Calculated properties

## Nb$_{2}$MoNi in P4/mmm
MS-PBEl results
remark: doubtful: it includes the strain energy of another functional's geometry
formation enthalpy: -0.1 eV atom⁻¹

## In5Ga2N7 in I-4m2
r²SCAN results
formation enthalpy: -0.2 eV atom⁻¹